First-principles data

Formula & System & Functional & Remark & Result \\
\hline
H-terminated Si(100)-(2×1) (one H per dimer atom) & surface Si atom (bonded to H and 2 Si, and to In of the adsorbate; 0.1 Å above the adsorbate-free surface's top heavy atom) beside reacted InCl3 (inserted into a surface Si-Si bond), coverage 0.85 × 10¹⁴ cm⁻² & PBEsol ΔSCF on r2SCAN+rVV10 geometries & its lab check passed, but had no case like this; other products may be lower & Si 2p3/2 core ionization energy (relative to the vacuum level of the surface with no adsorbate, calibrated using one experimental peak) 104.14 eV; Si 2p3/2 CLS relative to the substrate component 0.15 eV \\
α-cristobalite SiO$_{2}$ (101) with silanol number α$_{OH}$ = 4.9 nm⁻² (single silanols) & Si atom (in C3H9O3Si; bonded to 3 C, and to O of the surface) of the adsorbed product of the step O-SiMe3* + O3 → O-SiMe2(CH2-OOOH)* (earlier: SiMe3(NMe2) binds at O-H and loses NMe2 as HNMe2), coverage 0.61 × 10¹⁴ cm⁻² & PBEsol ΔSCF on r2SCAN+rVV10 geometries & its lab check passed, but had no case like this; the product may have lower forms & Si 2p3/2 core ionization energy (relative to the vacuum level of the surface with no adsorbate, calibrated using one experimental peak) 106.65 eV; Si 2p3/2 CLS relative to the substrate component -1.75 eV \\
bare NiSi(010), in the setting Pnma, whose b is the shortest axis & surface Si atom (bonded to 6 Ni, and to Zr of the adsorbate; 1.4 Å below the adsorbate-free surface's top heavy atom) beside intact adsorbed ZrCl4, coverage 0.89 per nm² & r2SCAN ΔSCF on r2SCAN+rVV10 geometries & its lab check passed, but had no case like this; the thin slab distorts; the surface is metastable, as it has a lower form; a bond of the surface opens & Si 2p3/2 BE (vs. E$_{F}$, one-point calibration to experiment) 99.40 eV; Si 2p3/2 CLS relative to the substrate component -0.17 eV; initial-state contribution to the Si 2p3/2 core-level shift relative to the substrate peak -0.15 eV; Si 2p3/2 final-state shift vs. the substrate line -0.02 eV \\
β-Si$_{3}$N$_{4}$(0001) slab terminated by 6.0 NH$_{2}$ and 6.0 NH per square nanometer of surface & Si atom (in SiH3; bonded to 3 H, and to N of the surface) of the adsorbed product of the step N-H* + Si2H6 → N-SiH3* + SiH4, coverage 0.67 × 10¹⁴ cm⁻² & PBEsol ΔSCF on r2SCAN+rVV10 geometries & its lab check passed, but had no case like this; the product may have lower forms & Si 2p3/2 core ionization energy (relative to the vacuum level of the surface with no adsorbate, calibrated using one experimental peak) 105.11 eV; Si 2p3/2 CLS relative to the substrate component 0.56 eV \\
bare CoSi2(111), ending in a Si-Co-Si trilayer & surface Si atom (bonded to 3 Co and 3 Si, and to F of the adsorbate; level with the adsorbate-free surface's top heavy atom) beside reacted BF3 (split into BF2 (on Co) and F (on Si)), coverage 0.91 per nm² & RPBE ΔSCF on r2SCAN+rVV10 geometries & its lab check passed, but had no case like this; other products may be lower & Si 2p3/2 BE (vs. E$_{F}$, one-point calibration to experiment) 99.78 eV; Si 2p3/2 CLS relative to the substrate component 0.29 eV \\